First-principles data

[r²SCAN+rVV10] β-Si3N4 (0001) with surface densities of 6.0 nm⁻² for NH2 and 6.0 nm⁻² for NH, N atom (in Cl2H2NZr; bonded to 2 H and Zr) of the adsorbed product of the step N-ZrCl3* + NH3 → N-ZrCl2(NH2)* + HCl (earlier: ZrCl4 binds at N-H and loses Cl as HCl), coverage 0.67 per nm² (remark: the product may have lower forms): r(N-H) = 1.01 Å, r(N-Zr) = 2.07 Å, z − z(top heavy atom of the adsorbate-free surface) = 1.9 Å